Simulation summary

Formula	Symmetry	Functional	Orbital moments (spins along c, Cr) [μB]	Orbital moments (spins along a, Cr) [μB]
VCr2Pt8	Immm	r2SCAN+SOC	0.065	0.065